We ran DFT-LDA on RuPt (No. 123) and found that its density of states within about 0.2 eV of the Fermi energy is 1.294 states/eV per atom and its average v$_{F}$ is 4.992 10⁵ m/s.
We ran N12 on ordered ZnSe$_{0.75}$Te$_{0.25}$ (No. 8) and found that its directionally averaged hole effective mass (harmonic mean) is 0.270 m₀.
We ran DFT (r2SCAN) on Ga$_{2}$AlPAs$_{2}$ (No. 119) (remark: doubtful) and found that its conduction-band effective mass is 0.33 m₀.
When WPt (No. 51) is calculated with hybrid DFT (HSE06), the density of states within about 0.2 eV of the Fermi energy is 0.394 states/eV per atom, the average v$_{F}$ is 5.677 10⁵ m/s, the arithmetic mean of the Voigt and Reuss shear moduli is 172.7 GPa, the VRH Young's modulus is 441.7 GPa, the Poisson's ratio (Hill) is 0.279 and the polycrystalline longitudinal sound velocity is 5.198 km/s.
When AlTe (No. 166) is calculated with rVV10, the mean atomic volume is 32.2 Å³/atom.
When HfNb$_{3}$S$_{6}$Te$_{2}$ (No. 156) is calculated with HSE06+D3(BJ), the density of states within about 0.4 eV of the Fermi energy is 0.484 states/eV per atom.
When Mg$_{3}$Rh$_{2}$PtIn$_{3}$ (No. 189) is calculated with DFT (r2SCAN), the phonon-limited in-plane resistivity ρ$_{ab}$ at room temperature is 16.54 μΩ cm, the c-axis electron-phonon resistivity at room temperature is 30.07 μΩ cm, the electron-phonon interaction constant lambda is 0.350 and the electron mean free path λ (300 K) is 8.879 nm.
When Sc$_{6}$Bi$_{2}$SbS$_{3}$ (No. 12) (-1.6% uniaxial strain along [010]) is calculated with DFT (PBEsol), the mean atomic volume is 20.7 Å³/atom.